Simulation summary

According to r2SCAN+U, NpGaPbCl₆ (P3̄1c) has a net magnetic moment μ of 0.44 μB/atom. According to r2SCAN+U, Rb2CaNp3O12 (C2/m) has a net magnetic moment μ of 0.06 μB/atom. According to r2SCAN, Ba2MgAgZn2 (Ibam) has a net magnetic moment μ of 0.06 μB/atom. At the r2SCAN+rVV10 level, Rb2YNpSe4 (P2/m) shows a net magnetic moment μ of 0.50 μB/atom.